{"compound": "diamond (carbon)", "system": "S_C-N_C, charge 0, spin 1/2, about Cs symmetry, nucleus: S with 3 C at 1.67 to 1.77 Å, part of the defect and with the most spin", "method": "DD-PBE0 on HSE06 geometries", "remark": "this charge is never the stable one; the isotropic part lacks core polarization", "³³S Fermi contact hyperfine coupling [MHz]": 2.45, "uniaxial hyperfine constant (A∥ − a)/2 of sulfur-33 [MHz]": 21.3}
{"compound": "baddeleyite-type hafnia", "system": "W_Hf-S_O, charge -1, spin 3/2, on the O site with 3 Hf at a mean 2.08 Å, about C1 symmetry, nucleus: S with 1 W at 2.29 Å and 2 Hf at 2.40 to 2.49 Å, part of the defect, 2.29 Å from the atom with the most spin", "method": "hybrid DFT (HSE06)", "remark": "the isotropic part lacks core polarization", "³³S Fermi contact hyperfine coupling [MHz]": -3.83, "uniaxial hyperfine constant (A∥ − a)/2 of sulfur-33 [MHz]": -1.01}